Simulation summary

crystal	case	method	remark	energy of the conduction valley at 0.33 of the way from Γ to Z relative to the band edge (undoped host) [eV]	change on doping in the energy of the conduction valley at 0.33 of the way from Γ to Z relative to the band edge [eV]
heavily C-doped Si3Ge (P-4m2) with 3.12% substitution on the Ge sublattice (3.8×10²⁰ cm⁻³)	ordered alloy, periodic array of neutral dopants, at the undoped r2SCAN lattice, no spin-orbit coupling	TASK on r2SCAN geometries	not checked against measurements	0.254	-0.004
Si3Ge (P-4m2) with B on 3.12% of the Ge sites (3.8×10²⁰ cm⁻³)	ordered alloy, periodic array of neutral dopants, at the undoped r2SCAN lattice, no spin-orbit coupling	LAK on r2SCAN geometries	not checked against measurements	0.156	-0.009
heavily Sn-doped Si3Ge (P-4m2) with 2.08% substitution on the Ge sublattice (2.5×10²⁰ cm⁻³)	ordered alloy, periodic array of neutral dopants, at the undoped r2SCAN lattice, no spin-orbit coupling	r2SCAN meta-GGA	not checked against measurements	0.189	0.001
heavily Bi-doped Si3Ge (P-4m2) with 2.08% substitution on the Si sublattice (7.5×10²⁰ cm⁻³)	ordered alloy, periodic array of neutral dopants, site beside 2 Si and 2 Ge, at the undoped r2SCAN lattice, site symmetry mm2, no spin-orbit coupling	TASK on r2SCAN geometries	not checked against measurements; another form is close in energy, and other methods may prefer it	0.254	-0.059
heavily Sb-doped Si3Ge (P-4m2) with 3.12% substitution on the Ge sublattice (3.8×10²⁰ cm⁻³)	ordered alloy, periodic array of neutral dopants, at the undoped r2SCAN lattice, no spin-orbit coupling	TASK on r2SCAN geometries	not checked against measurements	0.254	0.050
heavily In-doped Si3Ge (P-4m2) with 6.25% substitution on the Ge sublattice (7.5×10²⁰ cm⁻³)	ordered alloy, periodic array of neutral dopants, at the undoped r2SCAN lattice, no spin-orbit coupling	HSE06 on r2SCAN geometries	not checked against measurements	0.179	-0.007
Si3Ge (P-4m2) with C on 6.25% of the Ge sites (7.5×10²⁰ cm⁻³)	ordered alloy, periodic array of neutral dopants, at the undoped r2SCAN lattice, no spin-orbit coupling	TASK on r2SCAN geometries	not checked against measurements	0.254	-0.045
P-substituted Si3Ge (P-4m2 host, 6.25% P occupancy of the Ge sites, 7.5×10²⁰ dopants per cm³)	ordered alloy, periodic array of neutral dopants, at the undoped r2SCAN lattice, no spin-orbit coupling	LAK on r2SCAN geometries	not checked against measurements	0.156	0.011
Si3Ge in the P-4m2 structure with 4.17% Sn occupancy of the Si sublattice (1.5×10²¹ cm⁻³)	ordered alloy, periodic array of neutral dopants, site beside 2 Si and 2 Ge, at the undoped r2SCAN lattice, site symmetry mm2, no spin-orbit coupling	HSE06 on r2SCAN geometries	not checked against measurements; another form is close in energy, and other methods may prefer it	0.180	0.008
heavily Al-doped Si3Ge (P-4m2) with 2.08% substitution on the Si sublattice (7.5×10²⁰ cm⁻³)	ordered alloy, periodic array of neutral dopants, site beside 2 Si and 2 Ge, at the undoped r2SCAN lattice, site symmetry mm2, no spin-orbit coupling	LAK on r2SCAN geometries	not checked against measurements; another form is close in energy, and other methods may prefer it	0.156	0.003
heavily C-doped Si3Ge (P-4m2) with 0.694% substitution on the Si sublattice (2.5×10²⁰ cm⁻³)	ordered alloy, periodic array of neutral dopants, site beside 4 Si, at the undoped r2SCAN lattice, site symmetry -42m, no spin-orbit coupling	LAK on r2SCAN geometries	not checked against measurements; another form is close in energy, and other methods may prefer it	0.156	0.004
Si3Ge in the P-4m2 structure with 4.17% Bi occupancy of the Si sublattice (1.5×10²¹ cm⁻³)	ordered alloy, periodic array of neutral dopants, site beside 2 Si and 2 Ge, at the undoped r2SCAN lattice, site symmetry mm2, no spin-orbit coupling	HSE06 on r2SCAN geometries	not checked against measurements; another form is close in energy, and other methods may prefer it	0.180	-0.087